With r2SCAN, we obtain for an O atom (bonded to 2 In and 1 Ga; 3.28 Å from the defect) at interstitial H (charge +1; as a hydroxyl; nearest metals In at 2.6 Å, In at 2.7 Å, In at 2.8 Å, Ga at 2.9 Å and In at 3.5 Å) in amorphous In-Ga oxide (In:Ga = 3:1) (remark: such values missed their lab check; a learned potential made the glass) a C_Q(¹⁷O) of 5.64 MHz and an electric field gradient asymmetry parameter of 0.20.
Calculations on the surface step Si2H6* + Cl* ⟶ SiH3SiH2* + HCl* on Mo3Si(110) terminated by Si with harmonic transition-state theory on r²SCAN+rVV10//rev-vdW-DF2 (remark: the same calculation in rev-vdW-DF2 missed its lab check on barriers; an adsorbate has partly split) yield a log₁₀(k_1/s⁻¹), forward step, per site with θ = 1 for each adsorbed reactant, T = 200 °C of 8.6, a log₁₀(k_1/s⁻¹), forward step, per site with θ = 1 for each adsorbed reactant, T = 300 °C of 9.3, a log₁₀(k_1/s⁻¹), forward step, per site with θ = 1 for each adsorbed reactant, T = 400 °C of 9.9 and a log10 of the reverse reaction rate per site in s⁻¹ at unit coverages and 300 °C of 12.1.